First-principles data

We ran optB88-vdW//rev-vdW-DF2 on the reaction (CH3)2NNH2* → N(CH3)2* + NH2* on Ir(111) precovered with 9.7 F per nm² (1.03 nm² cell) (remark: the same calculation in rev-vdW-DF2 missed its lab check on clean surfaces' barriers; the barrier may be too low, as DFT didn't follow the whole path; any barrier to entering the layer is left out) and found that its energy of the transition state relative to the gas-phase reactant is -3.11 eV.